Computed values

rutile SnO2 [P42/mnm], Ag on Sn's site, charge 0, spin 1/2, about C2h symmetry, nucleus: Sn with 6 O at 2.02 to 2.07 Å, 3.74 Å from the atom with the most spin, mean of 2 alike
functional: HSE06 hybrid DFT
integrated spin magnetization in the atom's Voronoi volume: 0.000 electrons
s contribution to the site's PAW-sphere spin magnetisation: -0.002 electrons
d-orbital spin population in the atom's PAW sphere: 0.003 electrons
f component of the site's PAW-sphere spin magnetisation: 0.001 electrons

ordered Hf0.5Zr0.5O2 [Pc], hafnium-site rhodium (RhHf), polar orthorhombic phase, Hf and Zr in alternate (001) planes, charge -2, spin 1/2, about C1 symmetry, nucleus: Zr with 7 O at 1.96 to 2.29 Å, 3.49 Å from the atom with the most spin
functional: r²SCAN on HSE06 geometries
remark: not checked against measurements
⁹¹Zr quadrupole coupling constant C_Q: -41.8 MHz

Nb4N3 [I4/mmm], Au on Nb's site, the lowest of the inequivalent sites
functional: PBEsol on r²SCAN geometries
remark: not checked against measurements
solution energy of Au relative to bulk Au and bulk Nb: 3.93 eV

niobium mononitride (NbN) [P-6m2], platinum diffusion by exchange with a vacancy, N-site substitutional–vacancy pair, vacancy also on the N site
functional: r2SCAN meta-GGA
Q_B(Pt, TS) from Bader charge analysis: -0.99 e
Pt magnetic moment at the saddle point: 0 μ_B
relaxation volume at the saddle point: 19.2 Å^3
minimum Pt-N distance at the transition state: 2.11 Å
minimum Pt-Nb distance at the transition state: 2.37 Å

InGaZnO4 (R3m) with Ta on 11.1% of the Ga sites (1.4×10²¹ cm⁻³), crystal with Ga and Zn in separate layers, periodic array of neutral dopants, at the undoped r2SCAN lattice, site symmetry m, no spin-orbit coupling
functional: HSE06 on r²SCAN geometries
remark: this method missed its lab check; another form is close in energy, and other methods may prefer it
optical band gap widening of the undoped host with the same number of electrons in the rigid-band model: 1.902 eV
electron optical mass (pristine host, rigid-band model, same carrier concentration): 0.619 mₑ
unscreened free-carrier plasma energy from rigid filling of the undoped host's conduction bands to the same electron concentration: 2.46 eV

indium(III) arsenide (InAs) [F-43m], under [210] uniaxial tensile stress
functional: HSE06 on r²SCAN geometries
remark: the same calculation in r2SCAN missed its lab check; a rough estimate, from a coarse k-mesh
estimated ideal tensile strength σ_ideal at the r2SCAN peak-stress strain: 10.9 GPa

protolytic ligand substitution of PtCl2(CO)2(g) with CH3C(O)OH(g) that produces Pt(CH3C(O)O)Cl(CO)2(g) and releases HCl(g)
functional: ωB97M-V//ωB97X-D3(BJ)
Eckart-barrier tunneling enhancement factor at the highest saddle point at 100 °C: 1
Eckart-barrier tunneling enhancement factor at the highest saddle point at 200 °C: 1
Eckart-barrier tunneling enhancement factor at the highest saddle point at 300 °C: 1
Eckart-barrier tunneling enhancement factor at the highest saddle point at 400 °C: 1

Mg3CdTe4 [P-43m], Al on Mg's site, an ordered alloy, in the growth that favours it most, with chemical potentials relative to the elements of 0 eV for Al and -1.11 eV for Mg
functional: r²SCAN+rVV10 with HSE06 band edges
remark: not checked against measurements
formation energy at the VBM for charge state +1: -1.38 eV
formation energy at the VBM for charge state -1: 3.90 eV
formation energy with the Fermi level at midgap: 0.00 eV

amorphous ternary oxide containing indium and gallium in a mole ratio of 1 to 5, Ga atom (bonded to 4 O; 3.77 Å from the defect) at an O vacancy (charge 0; the missing O was bonded to 3 Ga; nearest metals Ga at 1.4 Å, Ga at 1.6 Å, Ga at 2.8 Å, Ga at 3.2 Å and Ga at 3.4 Å)
functional: LAK on r²SCAN geometries
remark: such values missed their lab check; a learned potential made the glass
C_Q(⁷¹Ga): 13.2 MHz

monoclinic zirconium dioxide [P21/c], silicon–fluorine defect pair (SiZr–FO), q = +1, 3-coordinate O site, point group C1
functional: PBEsol at r²SCAN's lattice
average distance between the defect Si atom and 3 neighboring O atoms: 1.758 Å
average distance between the defect F atom and 2 neighboring Zr atoms: 2.192 Å

reaction 1/2 [RhCl(CO)2]2(g) + 1/6 (CH3)2NNH2(g) → Rh(s) + 1/3 HCN(g) + 2 CO(g) + HCl(g)
functional: RPBE//rev-vdW-DF2
remark: this method missed its lab check, putting depositions too far uphill
Gibbs reaction energy at 200 °C, all gases at 1 bar each: 0.09 eV
Gibbs reaction energy at 300 °C, all gases at 1 bar each: -0.29 eV

bare (110) face of RuAl, C atom (in C8H12Pt; bonded to H, 2 C and Pt) of reacted Pt(MeCp)Me3 (split into C8H12Pt (on Al and Ru), CH3 (on Al and Ru) and H (on Ru)), coverage 1.00 × 10¹⁴ cm⁻²
functional: r²SCAN ΔSCF on r²SCAN+rVV10 geometries
remark: not checked against measurements; other products may be lower
core-level C 1s binding-energy shift (relative to C bonded to H, 2 C and Pt in gaseous Pt(MeCp)Me3, a mean over 2 such atoms, after adding the adsorbate-free surface's work function): -1.54 eV
initial-state part of the C 1s shift (relative to C bonded to H, 2 C and Pt in gaseous Pt(MeCp)Me3, a mean over 2 such atoms, after adding the adsorbate-free surface's work function): 0.60 eV
final-state (screening) part of the C 1s shift (relative to C bonded to H, 2 C and Pt in gaseous Pt(MeCp)Me3, a mean over 2 such atoms, after adding the adsorbate-free surface's work function): -2.14 eV